rhombohedral ZnHgPb2O6 [R3]
functional: AM05
mixing energy relative to ZnPbO3 and HgPbO3 in the R3c structure: 8.947 meV atom⁻¹